Computed values

tetragonal LiCu2AlS4 (I-4, #82), (116) surface / r2SCAN / surface energy 0.49 J m-2
orthorhombic MnCo3 (Cmmm, #65), (001) surface / r2SCAN / surface energy 2.59 J m-2
ZrAsTe (P4/nmm) / optB86b-vdW / ΔEf -0.88 eV per atom
ZnAl2TiN4 (Pmn21) / r2SCAN / net magnetization 0.00 Bohr magnetons per atom
rhombohedral Au3SbS3 (R3c, #161), temperature: 600, bands: hse06, carriers: electrons, doping: 19 / strained cells' levels (r²SCAN, without spin-orbit coupling) / CBM deformation potential E_def 0.5 eV
monoclinic LiCu4B10C10N10I5 (Pm, #6) / r²SCAN+rVV10 / atomic volume 14.7 A^3/atom
tetragonal silver bismuth ditelluride (AgBiTe2) (P-42_1m, #113), temperature: 300 / Boltzmann equation in PET-MAD, on a structure that the potential relaxed and DFT didn't / mean frequency-normalised phonon linewidth at 300 K from MLIP-based Boltzmann transport 8.54 %
monoclinic Cd3O2S (Cc, #9) / HSE06 / atomic volume 18.8 A^3/atom
Ga5As5H5I2BrCl2 (Pmn21) / HSE06+D3 / theoretical direct band gap 2.42 eV / bandgap calculated with spin–orbit coupling (SOC) 2.28 eV / calculated density 4.23 g/cm^3 / energy above the convex hull of competing phases 43 meV/atom
tetragonal Hf3TiO8 (I-42m, #121) / HSE06 / theoretical E_gap 5.16 eV
rhombohedral HfTi3OsIr3Sb4 (R3m, #160), spin-orbit: if heavy / the Boltzmann equation for a metal (on r²SCAN's electron-phonon coupling, with PBEsol's spin-orbit correction) / phonon contribution to the electrical resistivity at 300 K at the r2SCAN level, with any spin-orbit coupling (SOC) correction included 66.88 micro-ohm cm / electrical resistivity due to phonon scattering at 300 K in the direction of highest conductivity (r²SCAN plus any spin-orbit coupling correction) 64.30 micro-ohm cm / resistivity along the most resistive direction divided by that along the least resistive (r²SCAN, any spin-orbit correction included) 1.13 / electron mean free path λ at 300 K (r2SCAN, with any SOC correction) 4.9 nm / r2SCAN Drude scattering time τ of electrons at 300 K, including any SOC correction 17.9 fs / 300 K resistivity of 8-nm-wide square nanowires from r2SCAN, corrected for spin-orbit interaction where applicable 101.2 micro-ohm cm
cubic NbW3 (Fm-3m, #225), (211) surface / r2SCAN / work function Φ 4.10 eV
orthorhombic Cs4Sn2Br3Cl9 (Amm2, #38) / r2SCAN / lattice thermal conductivity along the a axis at 300 K from the Boltzmann transport equation with r2SCAN 0.39 W/(m·K) / κph ∥ c (300 K, BTE, r2SCAN) 0.36 W/(m·K) / cutoff MFP giving half of the total lattice thermal conductivity at 300 K by the BTE with the r2SCAN meta-GGA 7.7 nm / isotropic average of the lattice thermal conductivity tensor at 300 K without isotopic disorder (phonon Boltzmann equation, r2SCAN meta-GGA) 0.37 W/(m·K) / 4ph scattering rate Γ_4ph normalised by the total rate for heat-carrying modes at 300 K (BTE with r2SCAN force constants) 20.5 % / r2SCAN Boltzmann-transport lattice thermal conductivity κl along the best-conducting direction at 300 K 0.39 W/(m·K)
monoclinic Rb5SnP3 (P2_1/c, #14) / r²SCAN+rVV10 / net magnetization 0.00 Bohr magnetons per atom
trigonal BaRu2O6 (P-31m, #162) / HSE06, on the structure from r²SCAN / electronic dielectric constant 6.21
monoclinic CuZnF4 (C2/m, #12), temperature: 300 / Boltzmann equation in PET-MAD, on a structure that the potential relaxed and DFT didn't / relative weight of the Wigner coherence term in κ_lat at 300 K (BTE with an ML interatomic potential) 7.60 % / relative contribution of four-phonon processes to the scattering of heat-carrying modes at 300 K, from the Boltzmann transport equation with a machine-learned potential 10.2 % / MFP below which phonons contribute 50% of κ_lat at 300 K (ML potential, BTE) 10.0 nm / κL along a at 300 K (MLIP, BTE) 4.75 W/(m·K) / bb component of the lattice thermal conductivity tensor at 300 K (BTE with MLIP force constants) 6.02 W/(m·K) / c-axis lattice thermal conductivity at 300 K from the Boltzmann transport equation with a machine-learned potential 5.92 W/(m·K)